Simulation summary

| Compound | Space group | Case | Functional | Remark | Result |
|---|---|---|---|---|---|
| rhombohedral ZrNb3C3 | R3m, rhombohedral | at 3 GPa | N12 | doubtful: the average over energy may be far from the value at the Fermi level itself, and can even change the other way | electronic density of states near the Fermi level (within about 0.2 eV) 0.623 states/eV per atom |
| Ta2SiGe | Cmmm | - | r2SCAN+rVV10 | - | electronic density of states near the Fermi level (within about 0.2 eV) 0.390 states/eV per atom; average electron speed at the Fermi level 7.812 10⁵ m/s |
| orthorhombic Ta2NbIr | Ama2, orthorhombic | - | AM05 | - | electronic density of states near the Fermi level (within about 0.2 eV) 0.528 states/eV per atom |
| tetragonal Zr3O4 | I4/mmm, tetragonal | - | rVV10 | - | electronic density of states near the Fermi level (within about 0.2 eV) 0.215 states/eV per atom |
| Ag2Cu | P4/nmm | - | GGA-PBEsol | - | electronic density of states near the Fermi level (within about 0.2 eV) 0.280 states/eV per atom |
| W3Mo5 | P4/mmm | - | AM05+SOC | doubtful | electronic density of states near the Fermi level (within about 0.2 eV) 0.503 states/eV per atom |
| tetragonal Ta2Au | P4/nmm, tetragonal | - | HISS+SOC | - | electronic density of states near the Fermi level (within about 0.2 eV) 0.456 states/eV per atom |
| orthorhombic Al3Ni2 | Immm, orthorhombic | - | HSE06 hybrid DFT | doubtful: it relaxed to a cell whose proportions differ from the given one's by over 8% | electronic density of states near the Fermi level (within about 0.2 eV) 0.278 states/eV per atom |
| cubic SnPtGe | F-43m, cubic | - | HSE12s | - | electronic density of states near the Fermi level (within about 0.2 eV) 0.294 states/eV per atom; average electron speed at the Fermi level 10.10 10⁵ m/s |
| orthorhombic molybdenum monocarbide (MoC) | Cmcm, orthorhombic | cell parameters taken from MoB | r2SCAN+SOC | - | electronic density of states near the Fermi level (within about 0.2 eV) 0.449 states/eV per atom; average electron speed at the Fermi level 5.584 10⁵ m/s |
| cubic ZrPtRuZn | F-43m, cubic | - | r2SCAN meta-GGA | - | electronic density of states near the Fermi level (within about 0.2 eV) 0.121 states/eV per atom |
| tetragonal Sc2RuNi | P4/mmm, tetragonal | - | PBEsol+SOC | - | electronic density of states near the Fermi level (within about 0.2 eV) 0.413 states/eV per atom |